Calculated properties

| Crystal | System | Theory | Remark | ¹⁷O NMR quadrupolar coupling parameter C_Q [MHz] | Asymmetry parameter η of the electric field gradient tensor |
|---|---|---|---|---|---|
| low-density amorphous InGaZnO$_4$ (4.75 g/cm³) | O atom (bonded to 1 In, 1 Ga and 1 Zn; 2.79 Å from the defect) at an O vacancy (charge +2; the missing O was bonded to 1 In, 1 Ga and 1 Zn; nearest metals In at 2.3 Å, Zn at 2.4 Å, Ga at 2.7 Å, Zn at 2.9 Å and Zn at 3.5 Å) | r²SCAN | such values missed their lab check; a learned potential made the glass; includes a lasting rearrangement of the glass | 4.48 | 0.60 |